Cs2Cd2SbBi (P4mm) / PET-OMat-S (machine-learned potential) / single-crystal elastic constant C44 5.84 GPa / ω_max(Γ) of the simulation cell 121.1 1/cm / Hill-averaged Poisson ratio 0.258 / longitudinal sound velocity vl (polycrystalline) 2.128 km/s / transverse sound velocity vt of the polycrystalline aggregate 1.216 km/s / θD from the mean sound velocity 118.2 K